Calculated properties

## K2InGaSn4 [P2_12_12_1, No. 19]
AMSET without the carriers' screening of phonons (r2SCAN's bands fitted to HSE06's, with spin-orbit coupling) results
n-type Seebeck coefficient S (10¹⁹ cm⁻³, 900 K, AMSET): -446 uV/K
Fröhlich scattering rate for electrons in the pristine material at 900 K: 38.2 per ps
ratio of POP to total scattering rate for electrons in the pristine crystal at T = 900 K: 72 %